Calculations on the reaction TaNI* + H* → TaN* + HI* on N-terminated ε-TaN(10-11) with RPBE//rev-vdW-DF2 (remark: only an estimate, as no saddle converged) yield an activation barrier from the separately adsorbed reactants of 2.94 eV.
With RPBE//rev-vdW-DF2, we obtain for the reaction of adsorbed cyclo[C(CHCH3)CHCHCHCHCH] with adsorbed O to adsorbed cyclo[C(CHCH2)CHCHCHCHCH] and OH on Ru(0001) an activation barrier from the separately adsorbed reactants of 1.73 eV.